Crystal & Space group & Theory & Formation energy from the elements [eV/atom] \\
\hline
monoclinic ordered Hf0.25Zr0.75S2 & Pm & HSE06+D3(BJ) & -1.86 \\
triclinic CrZnP2O7 & P1 & PBEsol & -1.98 \\